Simulation summary

Within HSE06 hybrid DFT, Mn on La's site in hexagonal La2O3 [P-3m1] (net spin 3 μB at charge +1 and 4 μB at charge 0, in a metastable form at charge 0) (remark: one charge is never the lowest (negative U)) is found to have a (+1/0) level relative to the valence band maximum of 1.68 eV and a (+1/0) level's depth below the conduction band minimum of 3.56 eV. Within DD-RSH-CAM, a Sb atom occupying a Ta lattice site (SbTa) in B-ditantalum pentoxide (remark: the carriers may be the host's own; a charge may not be stable) is found to have a (+2/+1) level relative to the valence band maximum of 0.75 eV and a (+2/+1) level's depth below the conduction band minimum of 4.90 eV. A complex of C in an interstitial position and H in an interstitial position (Cᵢ–Hᵢ) in c-elemental silicon (minimum-energy configuration at every charge state) was studied in HSE06 hybrid DFT, where its (0/−1) level relative to the valence band maximum equals 1.05 eV, its dε(0/-1)/dP, referenced to the VBM equals -20 meV/GPa and its pressure coefficient of the (0/-1) transition level relative to the conduction band, as depth below the CBM equals 2 meV/GPa. Within r²SCAN with HSE06 band edges, a Cu atom occupying a Si lattice site (CuSi) in sinoite (disilicon dinitride oxide) (remark: less sure for a partly filled d or f shell; the host's gap may be too narrow; this method missed its lab check) is found to have a (+1/0) level relative to the valence band maximum of 0.49 eV, a (+1/0) level's depth below the conduction band minimum of 6.12 eV, a (0/−1) level relative to the valence band maximum of 1.68 eV, a (0/−1) level's depth below the conduction band minimum of 4.94 eV, a (−1/−2) level relative to the valence band maximum of 3.14 eV and a (−1/−2) level's depth below the conduction band minimum of 3.48 eV. B in an interstitial position (Bᵢ) in magnesium aluminium oxide spinel [Fd3̄m] was studied in r²SCAN with HSE06 band edges (remark: a lower state may be missing; an unsure finite-size correction; the host's gap may be too narrow), where its (+3/+1) level relative to the valence band maximum equals 4.45 eV and its (+3/+1) level's depth below the conduction band minimum equals 2.73 eV. Within rev-vdW-DF2, Si_Mo defect in a free-standing 2H-MoSe₂ monolayer (remark: such values missed their lab check) is found to have a (+1/0) level relative to the valence band maximum of -0.06 eV, a (+1/0) level's depth below the conduction band minimum of 1.55 eV, an ε(+1/0) − E_vac of -5.59 eV, a (0/−1) level relative to the valence band maximum of 0.83 eV, a (0/−1) level's depth below the conduction band minimum of 0.67 eV and an ε(0/-1) − E_vac of -4.71 eV. Interstitial Au in wurtzite GaN [P63mc] (net spin 0 μB at charge +1 and 1 μB at charge 0, in a metastable form at charge +1) was studied in r2SCAN meta-GGA (remark: this method missed its lab check), where its (+1/0) level relative to the valence band maximum equals 2.33 eV and its (+1/0) level's depth below the conduction band minimum equals 0.04 eV. Within r²SCAN with HSE06 band edges, a Nb atom occupying a Mg lattice site (NbMg) in B1 magnesium monoxide (remark: less sure for a partly filled d or f shell; the host's gap may be too narrow) is found to have a (+2/+1) level relative to the valence band maximum of 3.68 eV, a (+2/+1) level's depth below the conduction band minimum of 2.86 eV, a (+1/0) level relative to the valence band maximum of 4.66 eV and a (+1/0) level's depth below the conduction band minimum of 1.88 eV. N on O's site in amorphous In-Ga-Zn oxide (In:Ga:Zn = 10:1:1) (at an O site originally bonded to Zn at 2.03 Å, In at 2.13 Å, In at 2.16 Å, In at 2.37 Å) was studied in r2SCAN meta-GGA (remark: a learned potential made the glass; not checked against measurements, and a related check on crystals missed; one site in one model; includes a lasting rearrangement of the glass), where its (+1/−1) level relative to the valence band maximum equals 0.68 eV. Interstitial Fe in wurtzite InN [P63mc] was studied in DD-RSH-CAM (remark: an unsure finite-size correction; a lower state may be missing; less sure for a partly filled d or f shell; a charge may not be stable; this method missed its lab check), where its (+3/+2) level relative to the valence band maximum equals 0.25 eV and its (+3/+2) level's depth below the conduction band minimum equals 0.43 eV. Within DD-r²SCAN, a zinc divacancy (VZn–VZn) in sphalerite (zinc monosulfide) (minimum-energy configuration at every charge state) (remark: the pair may not be bound; not checked against measurements) is found to have a (−2/−3) level relative to the valence band maximum of 2.13 eV, a dε(-2/-3)/dP, referenced to the VBM of -21 meV/GPa and a pressure coefficient of the (-2/-3) transition level relative to the conduction band, as depth below the CBM of 82 meV/GPa. Within HSE06 hybrid DFT, Pd in an interstitial position (Pdᵢ) in h-boron nitride [P6₃/mmc] (remark: a lower state may be missing; less sure for a partly filled d or f shell; the host's gap may be too narrow; this method missed its lab check) is found to have a (+1/0) level relative to the valence band maximum of 1.52 eV, a (+1/0) level's depth below the conduction band minimum of 3.99 eV, a (0/−2) level relative to the valence band maximum of 5.10 eV and a (0/−2) level's depth below the conduction band minimum of 0.41 eV. V_Te point defect in a suspended GaTe monolayer was studied in rev-vdW-DF2 (remark: such values missed their lab check), where its (0/−1) level relative to the valence band maximum equals 1.32 eV, its (0/−1) level's depth below the conduction band minimum equals 0.13 eV, its ε(0/-1) − E_vac equals -4.18 eV, its (−1/−2) level relative to the valence band maximum equals 1.87 eV, its (−1/−2) level's depth below the conduction band minimum equals -0.42 eV and its ε(-1/-2) − E_vac equals -3.63 eV. Within r²SCAN with HSE06 band edges + a polaron self-interaction correction, a C atom occupying a Zr lattice site (CZr) in zirconium(IV) oxide [Pca2₁] (remark: the host's gap may be too narrow; the carriers probably lie mostly on the host's atoms) is found to have a (+1/0) level relative to the valence band maximum of 0.94 eV and a (+1/0) level's depth below the conduction band minimum of 4.56 eV. O in an interstitial position (Oᵢ) in cubic cadmium monosulfide [F4̄3m] was studied in r²SCAN with HSE06 band edges (remark: a lower state may be missing; a charge may not be stable), where its (0/−2) level relative to the valence band maximum equals 2.00 eV and its (0/−2) level's depth below the conduction band minimum equals 0.10 eV. Cl in an interstitial position (Clᵢ) in B-diniobium pentoxide [C2/c] was studied in HSE06 hybrid DFT (remark: a lower state may be missing; an unsure finite-size correction; the host's gap is unsure; this method missed its lab check), where its (+5/+1) level relative to the valence band maximum equals 1.47 eV and its (+5/+1) level's depth below the conduction band minimum equals 2.70 eV. free-standing single layer of 1T-SnSe₂ with one adsorbed aluminum atom was studied in r²SCAN+rVV10 (remark: a shallow level, mostly set by the cell's size; depends on the cell's size; such values missed their lab check), where its (+1/0) level relative to the valence band maximum equals 0.76 eV, its (+1/0) level's depth below the conduction band minimum equals 0.34 eV and its ε(+1/0) − E_vac equals -5.57 eV. Within r²SCAN with HSE06 band edges + a hydrogenic model with r²SCAN's band mass, a B atom occupying an O lattice site (BO) in anatase (titanium(IV) oxide) (remark: an unsure finite-size correction; the host's gap is unsure) is found to have a (+5/+4) level relative to the valence band maximum of 3.52 eV and a (+5/+4) level's depth below the conduction band minimum of 0.11 eV. A Ga vacancy (VGa) in CuAu-type In₀.₅Ga₀.₅As (overall spin moment 1 μB when the defect charge is -2, 0 μB when it is -3) was studied in DD-r²SCAN, where its (−2/−3) level relative to the valence band maximum equals 0.59 eV and its (−2/−3) level's depth below the conduction band minimum equals 0.06 eV. A Tc-on-Ga substitution in gallium(III) phosphide (spin-polarized, total moment 0 μB at charge state 0 and 1 μB at charge state -1) was studied in HSE06 hybrid DFT, where its (0/−1) level relative to the valence band maximum equals 1.71 eV and its (0/−1) level's depth below the conduction band minimum equals 0.55 eV. an extra Cu atom in amorphous Zn2SiO4 (mean over cells' lowest sites) was studied in r2SCAN meta-GGA (remark: not checked against measurements; a learned potential made the glass; a charge between them is left out, as it didn't stay on the guest), where its (+1/−1) level relative to the valence band maximum equals 2.54 eV. tin ad-atom on a single freestanding sheet of 2H-phase WSe₂ was studied in dielectric-dependent range-separated hybrid r²SCAN (remark: such values missed their lab check), where its (+2/+1) level relative to the valence band maximum equals -0.05 eV, its (+2/+1) level's depth below the conduction band minimum equals 2.63 eV, its ε(+2/+1) − E_vac equals -5.82 eV, its (+1/0) level relative to the valence band maximum equals 0.92 eV, its (+1/0) level's depth below the conduction band minimum equals 1.65 eV and its ε(+1/0) − E_vac equals -4.84 eV. Ni in an interstitial position (Niᵢ) in corundum (aluminum(III) oxide) (minimum-energy configuration at every charge state) was studied in r2SCAN meta-GGA (remark: not checked against measurements), where its (+1/0) level relative to the valence band maximum equals 5.00 eV, its dε(+1/0)/dP, referenced to the VBM equals 12 meV/GPa and its pressure coefficient of the (+1/0) transition level relative to the conduction band, as depth below the CBM equals 38 meV/GPa. Within HSE06 hybrid DFT, Sn on Bi's site in free-standing monolayer BiOCl (remark: such values missed their lab check) is found to have a (+1/−1) level relative to the valence band maximum of 2.18 eV, a (+1/−1) level's depth below the conduction band minimum of 1.59 eV and an ε(+1/-1) − E_vac of -6.00 eV.